At the PET-OMAD-S (machine-learned potential) level, the (001) surface of Pt2Cu [Pnma] (12.2 Å film) shows a surface energy of 1.87 J/m2.
At the PBEsol level, a (100) slab of Ba2 Cd1 P2 [Cmc21] (8.9 Å film) shows a surface energy of 0.84 J/m2.
At the MACE-MPA-0 (machine-learned potential) level, the (11-20) surface of SrPdAs [P63/mmc] (8.5 Å film) shows a surface energy of 0.86 J/m2.
At the HSE06 level, a (10-10) slab of Ga1 Mg1 Sc1 [P-62m] (12.0 Å film) (remark: doubtful: it includes the strain energy of another functional's geometry) shows a surface energy of 1.49 J/m2.